| crystal | space group | functional | ΔE_mix vs. Cm SnGeS2Se2 and Cm SnSiS2Se2 [meV per atom] |
|---|---|---|---|
| Sn2SiGeS4Se4 | P1 | r²SCAN+D3(BJ) | -0.158 |